## CH3CH2CH adsorbed on Rh(111)
optB88-vdW//rev-vdW-DF2 results
remark: the same calculation in rev-vdW-DF2 missed its lab check; some starts fell apart, so it may be short-lived
reaction energy of formation from gaseous CH$_{4}$ and gaseous H$_{2}$: 1.67 eV